DFT results

rev-vdW-DF2 gives cyclo[C(O)CCH$_{2}$CHCHCCHCH](ads) + O(ads) → cyclo[C(O)CCHCHCHCCHCH](ads) + OH(ads) on Rh(100) (remark: this method missed its lab check) a ΔE‡ from the separately adsorbed reactants of 0.98 eV.
r²SCAN+rVV10//rev-vdW-DF2 predicts that the elementary reaction Al(CH$_{3}$)$_{3}$(ads) + ZrBr$_{4}$(ads) → Al(CH$_{3}$)$_{3}$Br(ads) + ZrBr$_{3}$(ads) on the Al-terminated (110) surface of ZrAl$_{3}$ (D0_23) (remark: the same calculation in rev-vdW-DF2 missed its lab check; close to its periodic image, so may depend on the cell's size) has a ΔE‡ from the separately adsorbed reactants of 1.81 eV.
rev-vdW-DF2 predicts that AlI$_{3}$* + CuCl* → AlClI$_{3}$* + Cu* over Al/Cu-terminated η2-CuAl(001), axes labelled so that b < c < a (remark: this method missed its lab check; the barrier may be too low, as DFT didn't follow the whole path) has a ΔE‡ from the separately adsorbed reactants of 0.33 eV.
r²SCAN+rVV10//rev-vdW-DF2 predicts that the reaction Ti(CH3)* + H* → Ti* + CH4* on Si/Ti-terminated C54-TiSi2(131) (axes a < b < c) (remark: the same calculation in rev-vdW-DF2 missed its lab check; the saddle is only one stage's, and another may be higher; DFT didn't follow the whole path) has a ΔE‡ from the separately adsorbed reactants of 0.92 eV.
rev-vdW-DF2 predicts that the reaction MoCp2Cl2* + Al* → MoCp2Cl* + AlCl* on Mo(110) precovered with 14.3 Al per nm² (surface cell area 1.75 nm²) (remark: this method missed its lab check on clean surfaces' barriers; the barrier may be too high, as the path starts above the reactants' lowest state; a lower path, on which other bonds change too, may exist) has a ΔE‡ from the separately adsorbed reactants of 0.78 eV.
optB88-vdW//rev-vdW-DF2 predicts that the reaction CoCp2* + H* → Co(Cp)* + CpH* on Co(0001) (remark: the same calculation in rev-vdW-DF2 missed its lab check; the path may rise further; a lower path, on which other bonds change too, may exist; an H atom lies under the surface at this top, so a lower path may exist; only an estimate, as no saddle converged) has a ΔE‡ from the separately adsorbed reactants of 1.57 eV.
optB88-vdW//rev-vdW-DF2 gives the reaction SiCl* + H* → HCl* + Si* on Ni-terminated δ-Ni2Si(100) (axes b < a < c) precovered with 15.3 Si per nm² (surface cell area 1.05 nm²) (remark: the same calculation in rev-vdW-DF2 missed its lab check on clean surfaces' barriers; the surface itself rearranges; the barrier may be too high, as the path starts above the reactants' lowest state) a ΔE‡ from the separately adsorbed reactants of 1.83 eV.
optB88-vdW//rev-vdW-DF2 predicts that the reaction Ni(Me-amd)* + H* → Ni* + HMe-amd* on Al-terminated NiAl(100) (HMe-amd: N,N'-dimethylacetamidine, Me-amd: N,N'-dimethylacetamidinate) (remark: the same calculation in rev-vdW-DF2 missed its lab check) has a ΔE‡ from the separately adsorbed reactants of 1.51 eV.
rev-vdW-DF2 predicts that the reaction Ru(Me-amd)2(CO)2* + O* → Ru(Me-amd)2(CO)* + CO2* on Ru(10-15) precovered with 5.9 O per nm² (1.69 nm² cell, Me-amd: N,N'-dimethylacetamidinate) (remark: this method missed its lab check on clean surfaces' barriers; the layer rearranges into a higher form than its reference, and a lower one may exist; the search may have missed a lower arrangement of the layer; the barrier may be too low, as DFT didn't follow the whole path; DFT didn't follow the whole path) has a ΔE‡ from the separately adsorbed reactants of 1.63 eV.
rev-vdW-DF2 gives HfI$_{4}$* + SiH$_{3}$* → HfI$_{3}$* + SiH$_{3}$I* on Si-terminated HfSi(210), indexed in the b < c < a setting (remark: this method missed its lab check) a ΔE‡ from the separately adsorbed reactants of 0.61 eV.
rev-vdW-DF2 predicts that the reaction Si3H8* + F* → SiH3SiH2SiH2* + HF* on Si-terminated IrSi(011) (axes b < a < c) precovered with 5.1 F per nm² (surface cell area 1.57 nm²) (remark: this method missed its lab check on clean surfaces' barriers; an adsorbed state may be short-lived; it may split as it lands; the surface itself rearranges; the layer rearranges into a higher form than its reference, and a lower one may exist; the barrier may be too high, as the path starts above the reactants' lowest state; only an estimate, as no saddle converged; further bonds break past the saddle) has a ΔE‡ from the separately adsorbed reactants of 0.97 eV.
RPBE//rev-vdW-DF2 gives the reaction AlF* + H* → Al* + HF* on Al/Ru-terminated RuAl(110) (remark: the top lies below the separated reactants or products) a ΔE‡ from the separately adsorbed reactants of 2.23 eV.
r²SCAN+rVV10//rev-vdW-DF2 gives Ir(acac)3(a) + H(a) = Ir(acac)2(a) + Hacac(a) on Ir(100) (Hacac: acetylacetone (enol), acac: acetylacetonate) (remark: the same calculation in rev-vdW-DF2 missed its lab check; only an estimate, as no saddle converged) a ΔE‡ from the separately adsorbed reactants of 2.43 eV.
RPBE//rev-vdW-DF2 gives the step AlH(CH$_{3}$)$_{2}$Cl* + Cu* -> Al(CH$_{3}$)$_{2}$Cl* + CuH* over Al/Cu-terminated θ CuAl$_{2}$(101) (remark: a bond is so stretched that an adsorbate may be little more than its pieces; the saddle has no imaginary mode on a rigid slab) a ΔE‡ from the separately adsorbed reactants of 0.38 eV.
r²SCAN+rVV10//rev-vdW-DF2 gives the reaction Ni(tmeda)(CH3)Cl* + H* → Ni(tmeda)Cl* + CH4* on Ni(111) (tmeda: tetramethylethylenediamine) (remark: the same calculation in rev-vdW-DF2 missed its lab check; only an estimate, as no saddle converged; further bonds break past the saddle) a ΔE‡ from the separately adsorbed reactants of 0.71 eV.
rev-vdW-DF2 predicts that the reaction Ni(tmeda)Cl* + Al(C2H5)3Cl* → Ni(tmeda)(C2H5)Cl* + Al(C2H5)2Cl* on Al-terminated Ni2Al3(10-11) (tmeda: tetramethylethylenediamine) (remark: this method missed its lab check; the path may rise further; only an estimate, as no saddle converged) has a ΔE‡ from the separately adsorbed reactants of 1.09 eV.
r²SCAN+rVV10//rev-vdW-DF2 gives the reaction W(C6H6)* + O* → W(cyclo[CCHCHCHCHCH])* + OH* on W(110) (remark: the same calculation in rev-vdW-DF2 missed its lab check; an adsorbate's ring lies on the surface, and has nearly left its metal; the barrier may be far too high, as the path may not begin at the reactant's lowest pose) a ΔE‡ from the separately adsorbed reactants of 2.16 eV.
rev-vdW-DF2 predicts that the reaction CoH(PF$_{3}$)$_{4}$* + H* → Co(PF$_{3}$)$_{4}$* + H$_{2}$* on Co/Si-terminated CoSi(100) precovered with 10.2 H per nm² (surface cell area 1.56 nm²) (remark: this method missed its lab check on clean surfaces' barriers) has a ΔE‡ from the separately adsorbed reactants of 0.53 eV.
rev-vdW-DF2 gives the reaction MoI4* + H* → MoI3* + HI* on Si-terminated hexagonal MoSi2(10-11) (remark: this method missed its lab check; the surface itself rearranges; the path's real top is probably higher; only an estimate, as no saddle converged; further bonds break past the saddle) a ΔE‡ from the separately adsorbed reactants of 1.17 eV.
optB88-vdW//rev-vdW-DF2 gives MoO$_{2}$Cl$_{2}$* + H* → MoO$_{2}$Cl* + HCl* on Si-terminated Mo$_{3}$Si(110) with a H precoverage of 14.8 per nm² (surface cell area 1.35 nm²) (remark: the same calculation in rev-vdW-DF2 missed its lab check on clean surfaces' barriers; the layer rearranges into a higher form than its reference, and a lower one may exist; an adsorbed state may be short-lived) a ΔE‡ from the separately adsorbed reactants of 1.10 eV.
RPBE//rev-vdW-DF2 gives the reaction TiI4* + SiI3* → TiI3* + SiI4* on Si-terminated TiSi(210) (axes b < c < a) (remark: an adsorbate has partly split; further bonds break past the saddle) a ΔE‡ from the separately adsorbed reactants of 0.71 eV.
r²SCAN+rVV10//rev-vdW-DF2 gives the reaction Hf(CH3O)* + H* → Hf* + CH3OH* on Hf/N-terminated HfN(100) (remark: the same calculation in rev-vdW-DF2 missed its lab check; the saddle is only one stage's, and another may be higher; DFT didn't follow the whole path) a ΔE‡ from the separately adsorbed reactants of 2.85 eV.
RPBE//rev-vdW-DF2 gives the reaction Ni(iPr-amd)2* + H* → Ni(iPr-amd)* + HiPr-amd* on Ni/Si-terminated NiSi(111) (HiPr-amd: N,N'-diisopropylacetamidine, iPr-amd: N,N'-diisopropylacetamidinate) (remark: the surface itself rearranges) a ΔE‡ from the separately adsorbed reactants of 0.80 eV.
RPBE//rev-vdW-DF2 gives the reaction CHCCHCHCHO* + O* → CHCCHCHCO* + OH* on Pt(111) a ΔE‡ from the separately adsorbed reactants of 1.15 eV.